DFT results

Ga on Hf's site near the interface of amorphous HfO2 on amorphous In3GaZn2O8, 2.0 Å into the amorphous HfO2 from interface 2, at a site bonded to 7 O / HSE (remark: one site in one model) / net spin polarization N↑ − N↓ in charge state -1 0.00 Bohr magnetons / nearest-neighbour distance of the Ga atom (Ga–O), q = -1 1.926 angstrom / intrinsic atomic orbital (IAO) partial charge of Ga in charge state -1 1.05 e
sinoite (Si2N2O), Ti_Si center, net spin 2 μB at charge -2 and 1 μB at charge -3, in a metastable form at charge -2 / HSE (remark: one charge is never the lowest (negative U); such barriers missed their lab check, and real ones can be far lower) / classical activation energy for electron capture at charge -2, from the CC diagram 0.39 eV / Marcus-theory energy barrier to electron capture, initial charge -2 0.50 eV / Marcus hole-capture barrier, q = -3 1.58 eV
amorphous Ta2O5 between TiN(001) electrodes with 5.2 more O per nm², Ta atom (bonded to 5 O at 1.83 to 2.14 Å; 2.4 Å from the defect's centre; 3.3 Å into the amorphous Ta2O5 from the electrode's outer plane) at an O vacancy (1.9 Å into the amorphous Ta2O5 from the electrode's outer plane) in a stack / LAK ΔSCF on r²SCAN geometries (remark: atoms' shifts narrowly missed their lab check; one small model of the interface; a lower structure may be missing; a final state screened by an electron from the metal, up to 1 eV under the poorly screened one; the oxide's binding energies are probably too high) / Ta 4f chemical shift with respect to TaF5 vapour (solid's binding energy from the Fermi level, vapour's from the vacuum level) -10.13 eV
(001) face of bare monoclinic ZrO2, ordered monolayer of the carboxylic acid C5H10O2 (R-COOH → RCOO* + H*, R = butyl, H* on a surface anion), 3.73 molecules per nm², 1 per cell / BEEF-vdW on rev-vdW-DF2 geometries (remark: not checked against measurements; the surface may rebuild to a lower form; includes a rearrangement of the surface) / average reaction energy per adsorbate (uncoated surface and gas as reference, negative = favourable) -1.73 eV
reaction AlH3(N(CH3)3)* → AlH2(N(CH3)3)* + H* on Al/Ni-terminated NiAl(110) precovered with 0.6 iPr-amd per nm², 1.64 nm² cell, iPr-amd: N,N'-diisopropylacetamidinate / optB88-vdW//rev-vdW-DF2 (remark: the same calculation in rev-vdW-DF2 missed its lab check on clean surfaces' barriers; the clean surface's cell may differ in width) / transition-state energy relative to that on the clean surface, both referenced to the gas phase -0.02 eV
monoclinic HfO2 (P21/c), In on Hf's site next to interstitial H, net spin 0 μB at charge 0 and 1 μB at charge -1 / r²SCAN (remark: one charge is never the lowest (negative U); one charge would lose its carrier to a band; such values missed their lab check) / lattice relaxation energy in charge state 0, starting from the relaxed structure of charge state -1 0.82 eV / Huang–Rhys factor for lattice relaxation after the charge-state change -1 → 0, evaluated in charge state 0 20 / effective phonon energy ħΩ in charge state 0, along the 0/-1 configuration coordinate 33 meV / effective phonon energy ħΩ in charge state -1, along the 0/-1 configuration coordinate 23 meV
diffusion of the pair of substitutional Ti and a vacancy on Rh sites along the Σ5 (310)[001] symmetric tilt grain boundary in CsCl-type RhAl / RPBE (remark: not checked against measurements; a path might leave an antisite behind; may depend on the cell's width; not relaxed in its magnetic state) / minimum migration barrier over directions, relative to the bulk value -2.09 eV / migration barrier in the easiest direction minus the bulk's, plus the segregation energy -3.62 eV
reactant complex of the gas-phase ligand exchange Ni(acac)2 + SiH(CH3)3 → NiH(acac) + Si(CH3)3(OC(CH3)(CHC(CH3)(O))), triplet; acac: acetylacetonate / ωB97X-D3(BJ) / Si-O bond distance (bond that forms during the reaction) 3.35 angstrom / Si-O Mayer bond order (bond formed by the reaction) 0.00